Calculated properties

At the ωB97X-D3(BJ) level, the gas-phase conversion of SiClI3 to SiI4 via protonolysis by HI with release of HCl shows a Si-I distance (new bond in the first product) of 2.40 Å, a Si-I Mayer bond order (new bond in the first product) of 1.23, a Hirshfeld charge on the Si in the first product of 0.15 e, a H-Cl distance (new bond in the second product) of 1.28 Å and a H-Cl Mayer bond order (new bond in the second product) of 0.99.

At the HSE06 level, C_i near the interface of nitrided SiO2 with polar-face 4H-SiC (5.6 Å into the amorphous SiO2 from interface 2, the C face, (000-1), of 4H-SiC against nitrided SiO2, bonded to 2 O + 1 Si at charge +2, bonded to 1 O + 2 Si at charge -2, Fermi level at the VBM of 4H-SiC, against graphite) (remark: one site in one model; not converged with the cell's size; not checked against measurements) shows a formation energy (charge +2) of 2.24 eV.